When a neutral iridium-on-cobalt antisite defect (Ir_Co) (next to 6 Co and 6 Ir) in Ir3Co5 [I4/mmm, #139] (32-atom cell, Ir-rich) is calculated with r2SCAN, the formation energy is 0.23 eV.